Simulation summary

We ran CCSD(T)//ωB97X-D3(BJ) on the gas-phase dissociation TaCl4(NHMe) → TaCl3(NHMe) + Cl (remark: not checked against measurements) and found that its BDE(0 K) is 3.87 eV.